First-principles data

compound  symmetry  system  theory  remark  result
SnSi2  P6/mmm, No. 191  -  PBEsol  -  density of states within about 0.2 eV of the Fermi level 0.546 states/eV per atom; mean Fermi velocity 11.11 10⁵ m/s; energy relative to the C2/m structure 102.7 meV/atom
L1₁-ordered CuPt  -  -  PBEsol  -  density of states within about 0.2 eV of the Fermi level 0.423 states/eV per atom; mean Fermi velocity 7.411 10⁵ m/s
Co2MoCrTi4  P4/mmm, No. 123  -  LAK  -  density of states within about 0.2 eV of the Fermi level 0.724 states/eV per atom; spin polarisation near the Fermi level -16.54 %; largest spin moment on one atom 2.790 μB
Cu2Ni5Ti  I4/mmm, No. 139  -  r2SCAN+rVV10  doubtful: the average over energy may be far from the value at the Fermi level itself, and can even change the other way  density of states within about 0.2 eV of the Fermi level 0.687 states/eV per atom
AlCuTi2  Pmmm, No. 47  +3% biaxial strain in the (001) plane  r2SCAN  -  density of states within about 0.2 eV of the Fermi level 0.750 states/eV per atom; energy relative to the unstrained cell 19.05 meV/atom; mean in-plane stress, positive in tension 6.717 GPa
MoV8Ta  C2/m, No. 12  -  HSE06  -  density of states within about 0.2 eV of the Fermi level 1.010 states/eV per atom
Ni3AuSn2Sb  Cm  +2% biaxial strain in the (001) plane  HSE06  -  density of states within about 0.2 eV of the Fermi level 0.343 states/eV per atom
Mo2As3  C2/m, No. 12  +2% uniaxial strain along [001]  r2SCAN  -  density of states within about 0.2 eV of the Fermi level 0.356 states/eV per atom; energy relative to the unstrained cell 3.051 meV/atom; uniaxial stress, positive in tension 3.004 GPa
Nb2V3  R-3m, No. 166  -  r2SCAN  -  density of states within about 0.2 eV of the Fermi level 1.616 states/eV per atom
AgZnIn2  R-3m  +2.4% biaxial strain in the (0001) plane  LDA  -  density of states within about 0.2 eV of the Fermi level 0.331 states/eV per atom
SnCoAu2  F-43m, No. 216  -  rev-vdW-DF2  -  density of states within about 0.2 eV of the Fermi level 0.878 states/eV per atom; mean Fermi velocity 3.361 10⁵ m/s; spin polarisation near the Fermi level -58.82 %; largest spin moment on one atom 1.297 μB
LaGaAsBi  C222_1, No. 20  at 1.5 GPa  PBEsol  -  density of states within about 0.2 eV of the Fermi level 0.090 states/eV per atom
PtTaS4  P2/m, No. 10  -  LDA (VWN)  -  density of states within about 0.2 eV of the Fermi level 0.530 states/eV per atom
Sn4AuPt2  R-3m, No. 166  +2% biaxial strain in the (0001) plane  r2SCAN  -  density of states within about 0.2 eV of the Fermi level 0.316 states/eV per atom; energy relative to the unstrained cell 10.05 meV/atom; mean in-plane stress, positive in tension 3.523 GPa
TiNbSn2As2  P4mm  -  BEEF-vdW  -  density of states within about 0.2 eV of the Fermi level 0.372 states/eV per atom
Mo2VSi2  P4/mbm  -  SCAN+rVV10  -  density of states within about 0.2 eV of the Fermi level 0.688 states/eV per atom